DFT results

We ran one-shot HSE06 on r²SCAN+rVV10 orbitals and geometries on a substrate-free HfO₂ film 5 cation layers thick, cut parallel to the (111) plane of the monoclinic P21/c crystal (exchange of one O for 2 F on both faces, 4 per face per 49 Å² cell) (remark: not checked against measurements; the k-mesh can miss a band edge) and found that its average bulk-based EA of the two surfaces is 4.95 eV.
When a free-standing (100) film of 5 cation layers cut from tetragonal (P42/nmc) ZrO2 (indexed on a 3.6 × 3.6 × 5.2 Å cell, bare) is calculated with HSE06 on r²SCAN+rVV10 geometries (remark: not checked against measurements; the k-mesh can miss a band edge), the average bulk-based EA of the two surfaces is 1.02 eV.
When a free-standing TiO₂(110) thin film (rutile, P42/mnm, 4 cation layers) (2×1 supercell, 2 × (NH substituted for O) per 38 Å² cell on each surface) is calculated with one-shot HSE06 on r²SCAN+rVV10 orbitals and geometries (remark: not checked against measurements; sensitive to the arrangement of H; one-shot gaps come out too wide in this compound; the k-mesh can miss a band edge), the Eea averaged over the two sides is 2.73 eV and the calculated bandgap (counting any surface states) is 3.67 eV.
We ran one-shot HSE06 on r²SCAN+rVV10 orbitals and geometries on an isolated slab with 4 metal-atom layers built from bulk ferroelectric Pca21 Hf₀.₅Zr₀.₅O₂ in the (111) orientation (adsorbate-free, polar along c, Hf and Zr ordered in alternate layers) (remark: not checked against measurements; the k-mesh can miss a band edge) and found that its bulk-based EA of the positively polarized surface is 1.52 eV and its electron affinity χ of the negatively poled surface, referenced to the bulk conduction band minimum is 3.02 eV.
We ran r²SCAN+rVV10 on an unsupported 10-cation-layer slab model of the (112̄0) surface of α-Al₂O₃ (corundum, R3̄c) (indexed with a = 4.8 Å, b = 4.8 Å, c = 13.0 Å, no adsorbates) (remark: not checked against measurements; the k-mesh can miss a band edge) and found that its average bulk-based EA of the two surfaces is 1.61 eV.